With r²SCAN, we obtain for the (010) surface of In3Al2PSb4 (Cm) (6.6 Å film) an average nearest-neighbor distance ⟨dNN⟩ of 2.606 angstrom, an extent of the slab's atomic coordinates along the surface normal of 5.166 angstrom and a separation of the closest pair of atoms of 2.320 angstrom. Calculations on a (110)-oriented surface of Hf2NiTa (#123) (13.2 Å thick) with r²SCAN yield an average nearest-neighbor distance ⟨dNN⟩ of 2.689 angstrom, an extent of the slab's atomic coordinates along the surface normal of 11.04 angstrom and a separation of the closest pair of atoms of 2.578 angstrom. With r²SCAN, we obtain for a (10-10)-oriented surface of ordered In0.5Ga0.5O (#166) (3.5 Å thick) an average nearest-neighbor distance ⟨dNN⟩ of 1.979 angstrom, an extent of the slab's atomic coordinates along the surface normal of 4.446 angstrom and a separation of the closest pair of atoms of 1.886 angstrom. With r²SCAN, we obtain for a (100)-oriented surface of PdTa8 (#139) (9.6 Å thick) an average nearest-neighbor distance ⟨dNN⟩ of 2.766 angstrom, an extent of the slab's atomic coordinates along the surface normal of 7.841 angstrom and a separation of the closest pair of atoms of 2.723 angstrom. With HSE, we obtain for the (100) surface of tetragonal BaO2 (I4/mmm) (3.8 Å film) an average nearest-neighbor distance ⟨dNN⟩ of 1.818 angstrom, an extent of the slab's atomic coordinates along the surface normal of 1.789 angstrom and a separation of the closest pair of atoms of 1.475 angstrom. With r²SCAN, we obtain for the (10-11) surface of Au2AgSn4 (R-3m) (3.9 Å film) an average nearest-neighbor distance ⟨dNN⟩ of 2.765 angstrom, an extent of the slab's atomic coordinates along the surface normal of 2.257 angstrom and a separation of the closest pair of atoms of 2.748 angstrom. With r²SCAN, we obtain for a (110)-oriented surface of Al5CoCu3Ni (#99) (6.2 Å thick) an average nearest-neighbor distance ⟨dNN⟩ of 2.489 angstrom, an extent of the slab's atomic coordinates along the surface normal of 4.279 angstrom and a separation of the closest pair of atoms of 2.389 angstrom. Calculations on a (100)-oriented surface of CdMgO4Zn2 (#119) (6.6 Å thick) with HSE yield an average nearest-neighbor distance ⟨dNN⟩ of 2.093 angstrom, an extent of the slab's atomic coordinates along the surface normal of 4.713 angstrom and a separation of the closest pair of atoms of 2.017 angstrom. With r²SCAN, we obtain for a (010)-oriented surface of CaPtSi (#14) (11.5 Å thick) an average nearest-neighbor distance ⟨dNN⟩ of 2.535 angstrom, an extent of the slab's atomic coordinates along the surface normal of 10.44 angstrom and a separation of the closest pair of atoms of 2.292 angstrom. Calculations on a (100) film of Nb4SiBi2 (about 10 Å thick (on the ordered crystal's own axes), with Ta for the outermost Nb) with GGA-PBEsol yield an average nearest-neighbor distance ⟨dNN⟩ of 2.641 angstrom, an out-of-plane distance between the outermost atoms of 9.126 angstrom and a nearest-neighbour distance from a substitution site to the rest of the slab of 2.534 angstrom. With GGA-PBEsol, we obtain for a (010)-oriented surface of Bi3S3Se (#11) (9.6 Å thick) an average nearest-neighbor distance ⟨dNN⟩ of 2.633 angstrom, an extent of the slab's atomic coordinates along the surface normal of 7.955 angstrom and a separation of the closest pair of atoms of 2.499 angstrom. With r²SCAN+rVV10, we obtain for a freestanding sheet of Ge4Se5Sn4Te3 (#6) (1-layer) an average nearest-neighbor distance ⟨dNN⟩ of 2.678 angstrom, an out-of-plane distance between the outermost atoms of 9.131 angstrom, an a-axis length of 4.148 angstrom and a b-axis length of 8.831 angstrom. Calculations on a (11-20)-oriented surface of CaLa2P (#166) (4.0 Å thick) with r²SCAN yield an average nearest-neighbor distance ⟨dNN⟩ of 3.057 angstrom, an extent of the slab's atomic coordinates along the surface normal of 1.986 angstrom and a separation of the closest pair of atoms of 2.790 angstrom. With r²SCAN, we obtain for a (110)-oriented surface of AgCu4 (#123) (7.6 Å thick) an average nearest-neighbor distance ⟨dNN⟩ of 2.487 angstrom, an extent of the slab's atomic coordinates along the surface normal of 6.096 angstrom and a separation of the closest pair of atoms of 2.407 angstrom. With r²SCAN, we obtain for the (10-11) surface of In2Te3 (R-3c) (6.1 Å film) an average nearest-neighbor distance ⟨dNN⟩ of 2.802 angstrom, an extent of the slab's atomic coordinates along the surface normal of 5.457 angstrom and a separation of the closest pair of atoms of 2.727 angstrom. Calculations on a (110)-oriented surface of FeIr8 (#139) (11.4 Å thick) with r²SCAN yield an average nearest-neighbor distance ⟨dNN⟩ of 2.639 angstrom, an extent of the slab's atomic coordinates along the surface normal of 9.366 angstrom and a separation of the closest pair of atoms of 2.608 angstrom. Calculations on a (110)-oriented surface of Nb4RhTa3 (#123) (9.2 Å thick) with r²SCAN yield an average nearest-neighbor distance ⟨dNN⟩ of 2.730 angstrom, an extent of the slab's atomic coordinates along the surface normal of 6.920 angstrom and a separation of the closest pair of atoms of 2.585 angstrom. Calculations on a (10-10)-oriented surface of Au2Mg4Ni (#166) (3.9 Å thick) with r²SCAN yield an average nearest-neighbor distance ⟨dNN⟩ of 2.596 angstrom, an extent of the slab's atomic coordinates along the surface normal of 3.182 angstrom and a separation of the closest pair of atoms of 2.420 angstrom. With r²SCAN, we obtain for a (010)-oriented surface of In3PSb2 (#8) (13.4 Å thick) an average nearest-neighbor distance ⟨dNN⟩ of 2.666 angstrom, an extent of the slab's atomic coordinates along the surface normal of 12.33 angstrom and a separation of the closest pair of atoms of 2.543 angstrom. With r²SCAN, we obtain for a (010)-oriented surface of PtSrZn (#62) (8.9 Å thick) an average nearest-neighbor distance ⟨dNN⟩ of 2.734 angstrom, an extent of the slab's atomic coordinates along the surface normal of 6.771 angstrom and a separation of the closest pair of atoms of 2.523 angstrom. With HSE, we obtain for the (100) surface of Ga2Al3Sb5 (I-4m2) (4.3 Å film) an average nearest-neighbor distance ⟨dNN⟩ of 2.610 angstrom, an extent of the slab's atomic coordinates along the surface normal of 3.325 angstrom and a separation of the closest pair of atoms of 2.605 angstrom. Calculations on a (10-10)-oriented surface of Al3Mg2Rh (#194) (13.6 Å thick) with r²SCAN yield an average nearest-neighbor distance ⟨dNN⟩ of 2.709 angstrom, an extent of the slab's atomic coordinates along the surface normal of 12.21 angstrom and a separation of the closest pair of atoms of 2.568 angstrom. With r²SCAN, we obtain for a (0001)-oriented surface of Ir3V (#194) (4.3 Å thick) an average nearest-neighbor distance ⟨dNN⟩ of 2.486 angstrom, an extent of the slab's atomic coordinates along the surface normal of 2.045 angstrom and a separation of the closest pair of atoms of 2.486 angstrom. With r²SCAN, we obtain for a (11-20)-oriented surface of CoNiSi2V2 (#166) (3.8 Å thick) (remark: doubtful) an average nearest-neighbor distance ⟨dNN⟩ of 2.277 angstrom, an extent of the slab's atomic coordinates along the surface normal of 2.253 angstrom and a separation of the closest pair of atoms of 2.254 angstrom.